First-principles data

| crystal | method | remark | result |
|---|---|---|---|
| pretulite (ScPO4) | r2SCAN+D3 | - | enthalpy of formation -3.21 eV/atom |
| MAX-phase V2GeC | LDA | the same as without the splitting, since it is a metal in LDA | highest phonon frequency as q → 0 including the nonanalytic term 713 cm⁻¹ |